Compound; System; Functional; Remark; Log10 of the net rate per site in s⁻¹, ignoring competing reactions (150 °C); Log10 of the net rate per site in s⁻¹, ignoring competing reactions (250 °C); Log10 of the net rate per site in s⁻¹, ignoring competing reactions (350 °C)
amorphous SiO2 with 4.1 OH/nm²; "reaction Ru(tmm)(CO)3 → Ru(tmm)(CO)2* + CO (Ru(tmm)(CO)3 = tricarbonyl(trimethylenemethane)ruthenium) at a full inhibitor layer of methanesulfonic acid (bound by MeSO3H + OH* → CH3SO3* + H2O; 3.4 per nm²), less one molecule per cell,, 1.45 nm² slab cell, gas phase at 10 Pa"; transition-state theory on optB88-vdW//r²SCAN+rVV10; "not checked against measurements; a product has no bond to the surface, and might desorb; one patch of a glass that a learned potential made; the slab has a lower form; with estimated vibrations"; -12.3; -10.1; -8.7